First-principles data

Calculations on Ca2Ba2Sb2Se (space group I4/mmm) with r2SCAN+rVV10 yield a nearest neighbours (Ca–Se) of 2.67 Å, a nearest neighbours (Ba–Se) of 3.19 Å and a nearest neighbours (Ca–Sb) of 3.50 Å.

With r2SCAN, we obtain for Ta6CoGa2 (space group P-62m) a nearest neighbours (Ta–Co) of 2.46 Å and a nearest neighbours (Ta–Ga) of 2.72 Å.

Calculations on In3Cu2PdMg3 (space group P-62m) with r2SCAN yield a nearest neighbours (Mg–Pd) of 2.67 Å, a nearest neighbours (Mg–Cu) of 2.79 Å and a nearest neighbours (Cu–In) of 2.89 Å.

With r2SCAN+U, we obtain for MgCr3S6O24 (space group R3) a nearest neighbours (S–O) of 1.44 Å, a nearest neighbours (Cr–O) of 1.93 Å and a nearest neighbours (Mg–O) of 2.04 Å.

Calculations on CrTlCsO4 (space group P2_1/m) with r2SCAN yield a nearest neighbours (Cr–O) of 1.64 Å, a nearest neighbours (Tl–O) of 2.64 Å and a nearest neighbours (Cs–O) of 3.14 Å.

Calculations on SrNiGe3 (space group I4mm) with r2SCAN yield a nearest neighbours (Ni–Ge) of 2.37 Å and a nearest neighbours (Sr–Ge) of 3.20 Å.

With r2SCAN, we obtain for ZrRhAs (space group F-43m) a nearest neighbours (Rh–As) of 2.63 Å and a nearest neighbours (Zr–Rh) of 2.63 Å.

With r2SCAN+rVV10, we obtain for rock-salt dysprosium bismuthide a nearest neighbours (Dy–Bi) of 3.13 Å.

Calculations on InRbBr3 (space group P-3) with r2SCAN+rVV10 yield a nearest neighbours (In–Br) of 2.61 Å and a nearest neighbours (Rb–Br) of 3.35 Å.

With r2SCAN+rVV10, we obtain for Rb3CsI4 (space group Cmmm) a nearest neighbours (Rb–I) of 3.63 Å and a nearest neighbours (Cs–I) of 3.77 Å.

With r2SCAN, we obtain for UNaP3O11 (space group P2_1/c) a nearest neighbours (P–O) of 1.47 Å, a nearest neighbours (U–O) of 1.76 Å and a nearest neighbours (Na–O) of 2.30 Å.

With r2SCAN+rVV10, we obtain for Tl3Ce2US6 (space group C2/m) a nearest neighbours (U–S) of 2.81 Å, a nearest neighbours (Ce–S) of 2.86 Å and a nearest neighbours (Tl–S) of 3.24 Å.

Calculations on Sn3Pt12Zr (space group P4/mmm) with r2SCAN yield a nearest neighbours (Pt–Pt) of 2.82 Å, a nearest neighbours (Zr–Pt) of 2.82 Å and a nearest neighbours (Pt–Sn) of 2.84 Å.

With r2SCAN, we obtain for Lu6SeO12 (space group R-3) a nearest neighbours (Se–O) of 1.84 Å and a nearest neighbours (Lu–O) of 2.13 Å.

Calculations on HfZrCuSi4 (space group Cmcm) with r2SCAN yield a nearest neighbours (Cu–Si) of 2.38 Å, a nearest neighbours (Si–Si) of 2.41 Å, a nearest neighbours (Hf–Si) of 2.69 Å and a nearest neighbours (Zr–Si) of 2.75 Å.

Calculations on CsNaTcI6 (space group P312) with r2SCAN+rVV10 yield a nearest neighbours (Tc–I) of 2.74 Å, a nearest neighbours (Na–I) of 3.11 Å and a nearest neighbours (Cs–I) of 3.77 Å.

With r2SCAN, we obtain for RaCo2N2 (space group I4/mcm) a nearest neighbours (Co–N) of 1.75 Å and a nearest neighbours (Ra–N) of 3.26 Å.

Calculations on AlCaBa (space group I4mm) with r2SCAN yield a nearest neighbours (Ca–Al) of 3.22 Å and a nearest neighbours (Ba–Al) of 3.57 Å.

With r2SCAN, we obtain for AgPt2 (space group P-3m1) a nearest neighbours (Ag–Ag) of 2.77 Å and a nearest neighbours (Pt–Pt) of 2.77 Å.

Calculations on Pb2HgO2F2 (space group C2/m) with r2SCAN yield a nearest neighbours (Hg–O) of 2.01 Å and a nearest neighbours (Pb–F) of 2.32 Å.

With r2SCAN, we obtain for Sn2Rh3Ca (space group P6mm) a nearest neighbours (Rh–Sn) of 2.64 Å and a nearest neighbours (Ca–Rh) of 3.01 Å.

Calculations on Sr8Mn2PtN8 (space group C2/m) with r2SCAN yield a nearest neighbours (Mn–N) of 1.72 Å, a nearest neighbours (Pt–N) of 1.99 Å and a nearest neighbours (Sr–N) of 2.50 Å.

With r2SCAN, we obtain for Au2Co2Zr7 (space group Imm2) a nearest neighbours (Zr–Co) of 2.52 Å and a nearest neighbours (Zr–Au) of 2.85 Å.

With r2SCAN+rVV10, we obtain for In4IBrCl2 (space group P2/m) a nearest neighbours (In–Cl) of 2.96 Å, a nearest neighbours (In–Br) of 3.07 Å and a nearest neighbours (In–I) of 3.22 Å.

With r2SCAN, we obtain for GaZn2SrGe (space group Imm2) a nearest neighbours (Zn–Ge) of 2.53 Å, a nearest neighbours (Zn–Zn) of 2.55 Å, a nearest neighbours (Zn–Ga) of 2.57 Å and a nearest neighbours (Sr–Ge) of 3.27 Å.

Calculations on Ga4Zn3Ca2Si (space group P-4m2) with r2SCAN yield a nearest neighbours (Zn–Ga) of 2.44 Å, a nearest neighbours (Ga–Si) of 2.56 Å and a nearest neighbours (Ca–Zn) of 3.15 Å.

Calculations on Tl3Mn2SnF9 (space group P-3m1) with r2SCAN+U yield a nearest neighbours (Mn–F) of 2.09 Å, a nearest neighbours (Sn–F) of 2.35 Å and a nearest neighbours (Tl–F) of 2.96 Å.

Calculations on Ba2Au5Al (space group I4mm) with r2SCAN yield a nearest neighbours (Au–Al) of 2.54 Å and a nearest neighbours (Ba–Au) of 3.37 Å.

With r2SCAN, we obtain for Hf4CO (space group I4_1md) a nearest neighbours (Hf–C) of 2.23 Å and a nearest neighbours (Hf–O) of 2.24 Å.

With r2SCAN, we obtain for CaMg2Zn9 (space group R-3m) a nearest neighbours (Zn–Zn) of 2.56 Å, a nearest neighbours (Mg–Zn) of 2.98 Å and a nearest neighbours (Ca–Zn) of 3.02 Å.

With r2SCAN, we obtain for Al3GaAg4Ca2 (space group P-4m2) a nearest neighbours (Ag–Al) of 2.54 Å, a nearest neighbours (Ag–Ga) of 2.64 Å and a nearest neighbours (Ca–Ag) of 3.29 Å.

Calculations on PaVO4 (space group Cmmm) with r2SCAN yield a nearest neighbours (V–O) of 1.94 Å and a nearest neighbours (Pa–O) of 2.11 Å.